Crystal, Space group, Method, Remark, ΔE_mix vs. P-6 Ge3Si3N8 and P-6 Ge3Sn3N8 [meV per atom]
monoclinic Ge3Sn2SiN8, Pm, PBEsol, doubtful: the cell and its end members may not have kept one structure, 50.81